Computed values

We ran HSE06 on interstitial H near the interface of SiO2 on Si(001) under 1.5% biaxial compression (5.7 Å into the amorphous SiO2 from interface 1, bonded to 1 O at charge +1, bonded to 1 Si at charge -1) (remark: one site in one model; shallow levels aren't counted) and found that its q(EF = E_VBM), Si is 1 e and its equilibrium defect charge for the Fermi level at EC of Si is -1 e.